Calculations on the reaction GeH4(g) + Cl* → H* + GeH3Cl(g) (exchange with a surface group; the two bonds swap partners) at a surface Si atom on Cl-terminated Si(001)-(2×1) under +1.5% in-plane strain (periodic surface cell, 2.44 nm²) with r2SCAN+rVV10 yield a R(H-Si) in the transition-state geometry, new bond of 1.58 Å, a R(Ge-Cl) in the transition-state geometry, new bond of 2.62 Å, a transition-state interatomic distance of the H–Ge bond broken in the reaction of 1.84 Å, a transition-state interatomic distance of the Si–Cl bond broken in the reaction of 2.49 Å and a lower bound on the imaginary frequency of the transition state of 289 cm⁻¹.
With r2SCAN+rVV10, we obtain for the reaction O-H* + Si2H6 → O-SiH3* + SiH4 (first ligand exchange) on silanol-terminated SiO2(101) in the α-cristobalite structure, α_OH = 4.9 OH/nm² (single silanols only) (periodic surface cell, 1.63 nm²) a R(H-Si) in the transition-state geometry, new bond of 2.14 Å, a R(Si-O) in the transition-state geometry, new bond of 1.82 Å, a transition-state interatomic distance of the O–H bond broken in the reaction of 1.06 Å, a d(Si–Si) at the TS (bond cleaved) of 2.72 Å and a lower bound on the imaginary frequency of the transition state of 581 cm⁻¹.